Crystal, Method, Remark, Diffusion barrier of the Ti_CuV_Cu pair [eV]
diffusion of titanium in bulk copper, r2SCAN, this method missed its lab check, 0.73